Computed values

When a Si dangling bond (backed by two Ge and one Si) near the interface of HfO2/SiO2 on Si0.75Ge0.25(001) strained to Si (0.6 Å into the Si0.75Ge0.25 from interface 4, the lower (001) face of Si0.75Ge0.25 against SiO2, total charge 0, reaction: Si-F + H2O → Si-OH + HF) is calculated with RPBE (remark: one path at one site in one model; not checked against measurements), the relative energy of the initial configuration (zero: neutral passivated defect alone + gaseous H2O) is 1.06 eV, the transition-state energy relative to the isolated neutral passivated site and gas-phase H2O is 2.51 eV and the EFS relative to isolated neutral passivated site + H2O(g) is 1.27 eV.
We ran RPBE on a threefold-coordinated C atom on a top-layer Si site (three C neighbors, one dangling bond) near the polar 4H-SiC/SiO2 interface in model 4 (0.9 Å into the 4H-SiC from interface 1, the Si face, (0001), of 4H-SiC against SiO2, total charge 0, reaction: C-H + H2O → C-OH + H2) (remark: one path at one site in one model; not checked against measurements) and found that its relative energy of the initial configuration (zero: neutral passivated defect alone + gaseous H2O) is 0.81 eV and its transition-state energy relative to the isolated neutral passivated site and gas-phase H2O is 5.21 eV.